Calculated properties

α-cristobalite SiO<sub>2</sub> cut along the (101) plane and hydroxylated to 4.9 Q³ Si–OH groups per nm², etch step (*O)SiF2(CH3) + HF(g) → *OH + SiF3(CH3)(g) (HF breaking the last Si-O back bond), 1.63 nm² slab model; r²SCAN+rVV10 (remark: this method missed its lab check on barriers); activation energy E<sub>a</sub> with respect to the adsorbed reactant state 1.18 eV; transition state energy E<sub>TS</sub> referenced to the free reactants 0.57 eV; reverse activation energy relative to the adsorbed products 1.01 eV